{"compound": "Br atom transfer from adsorbed CH₃Br to the Si-terminated (112) surface of tetragonal MoSi₂, leaving CH₃*", "method": "RPBE//rev-vdW-DF2", "remark": "not checked against measurements", "reaction energy (each species adsorbed separately) [eV]": -2.28}
{"compound": "4H-SiC", "space_group": "#186", "system": "(P_{C} + V_{C}) complex, 4H polytype, charge +2, spin 1/2, on the quasi-cubic site of C and the quasi-cubic site of C, about C1 symmetry, nucleus: C with 4 Si at 1.87 to 1.89 Å, 4.96 Å from the atom with the most spin, mean of 2 alike", "method": "DD-PBE0 on HSE06 geometries", "isotropic ¹³C hyperfine coupling a [MHz]": 18.6, "axial ¹³C hyperfine coupling b (A∥ = a + 2b) [MHz]": 3.04, "net spin on the atom (in its Voronoi cell) [electrons]": 0.030}
{"compound": "antipolar o-Hf₀.₅Zr₀.₅O₂ (Pbca) containing 6.25% La and 6.25% Y on a cation basis plus compensating V_O on 3.12% of the O sublattice", "system": "zero external stress, random alloy modelled by one Hf₁₄Zr₁₄La₂Y₂O₆₂ SQS", "method": "GGA-PBEsol", "remark": "not checked against measurements", "energy relative to the polar Pca21 phase [meV per formula unit]": 0.8}
{"compound": "P21/c Hf₀.₅Zr₀.₅O₂ with 6.25% of the cations replaced by Cd, charge-balanced by O vacancies at 3.12% site concentration", "system": "zero external stress, random alloy modelled by one Hf₁₅Zr₁₅Cd₂O₆₂ SQS", "method": "DFT-LDA", "mean static permittivity (at fixed strain)": 18.0, "lowest principal static permittivity (at fixed strain)": 15.1, "middle principal static permittivity (at fixed strain)": 18.9, "highest principal static permittivity (at fixed strain)": 20.0}